Calculated properties

Zr₃Te(110) [I4̄]/SrF₂(110) [Fm3̄m] interface by r²SCAN+rVV10 => shortest distance across 2.11 Å, interface dipole 2.06 eV